Q: What does PBEsol give for a (100)-oriented film of Hf₂TaSi₂ (about 14 Å thick (on the ordered crystal's own axes), with Nb for the outermost Hf)?
A: The WF is 4.33 eV.

Q: What does HSE06 give for the (1 1 0) facet of YSc₂Pd₃ [P4/mmm] (9.4 Å film)?
A: The WF is 3.32 eV.

Q: What does r²SCAN+SOC give for the (1 0 0) facet of Zr₂AuAl₂ [P4/mbm] (13.1 Å film)?
A: The WF is 3.79 eV.

Task: estimate the GAM result for the (112̄0) facet of RuNi₂Cu [R3m] (7.7 Å film).
Answer: WF 4.18 eV